- FeIr2Rh(110) surface (Pmm2, orthorhombic), 8.7-Å-thick slab: PBEsol (remark: not the ground state) DOS within ~0.2 eV of EF 1.289 states/eV per atom, electron spin polarization in an energy window around EF -9.02 %, maximum atom-resolved spin moment 2.873 Bohr magnetons
- Zr3TiAu4In8 (I4/mmm): SevenNet-0 (machine-learned potential) polycrystalline transverse sound velocity 1.162 km/s, elastic-constant Debye temperature TD 142.4 K
- Ga7AsSb6 (Imm2, orthorhombic), point defect V_Ga (q = 0) (site 1 of 4), 28-atom cell, μi = μi(pure element): SCAN+rVV10 (remark: doubtful: it includes the strain energy of another functional's geometry) E_f 2.27 eV
- D019 Ti3Sn (P63/mmc), Mn substituting for Sn, 25% Mn: PBEsol+DMFT highest long-lived on-site d-electron moment in the paramagnetic (PM) phase 3.469 Bohr magnetons, largest equal-time local magnetic moment of any d shell 3.645 Bohr magnetons
- PtNi5GeSi5 (Pm, monoclinic), point defect V_Ni (q = 0) (site 4 of 5), 24-atom cell, μi = μi(pure element): HSE06 (remark: doubtful: it includes the strain energy of another functional's geometry) E_f 1.76 eV
- LiSr2AgO4 (P4/mmm, tetragonal): HSE06 calculated largest Eg near the Fermi energy 2.208 eV, calculated energy separation between the highest filled and lowest empty states 2.208 eV
- Ru3PtGeSi3, (110)-oriented film, thickness ≈ 11 Å, Ga substituted for the outermost Si: r2SCAN WF 4.75 eV
- Ta4Mo3 (R-3m, rhombohedral), point defect Hf_Ta (site 1 of 2), 1 in every 16 substituted: PBEsol substitutional energy 0.48 eV
- CoB (Pnma): r2SCAN+rVV10 DOS within ~0.4 eV of EF 0.344 states/eV per atom
- Hg2ZnS3(100) surface (Cmc21, orthorhombic), 6.0-Å-thick slab: PBEsol calculated E_gap 1.55 eV
- MgSe (R3m), I substituting for Se (site 3 of 3), 1 in 12: LDA (remark: doubtful) net spin magnetisation per cell 0.000 Bohr magnetons, maximum atom-resolved spin moment 0.000 Bohr magnetons
- Mg2PdGa8 (P4/mmm, tetragonal), point defect Pd_Mg (q = 0), supercell of 33 atoms: r2SCAN avg. 1NN radial relaxation around the defect (+ outward, − inward) -0.016 Å, largest displacement magnitude among host-lattice atoms 0.203 Å